Calculated properties

crystal & method & remark & activation barrier with respect to the separately adsorbed reactants [eV] \\
\hline
step in which adsorbed MoO$_2$Cl$_2$ and adsorbed B react to give adsorbed MoO$_2$Cl and adsorbed BCl on Mo(111) & RPBE//rev-vdW-DF2 & the barrier may be too low, as DFT didn't follow the whole path & 0.81 \\
step in which adsorbed C$_2$H$_5$ and adsorbed O react to give adsorbed CH$_3$CH and adsorbed OH on Ru(0001) & optB88-vdW//rev-vdW-DF2 & the same calculation in rev-vdW-DF2 missed its lab check & 1.43 \\
reaction Rh(Cp)* + O* → Rh* + cyclo[CH(O)CHCHCHCH]* on Rh(211) & optB88-vdW//rev-vdW-DF2 & the same calculation in rev-vdW-DF2 missed its lab check; the saddle is only one stage's, and another may be higher; a much lower path may exist; DFT didn't follow the whole path & 2.24 \\